Formula; Space group; Method; Refractive index at 589 nm (across c); Refractive index at 589 nm (along c)
BiCa₂Li₂Sb; No. 187; r2SCAN shifted to the HSE06 gap with spin–orbit coupling; 3.78; 4.03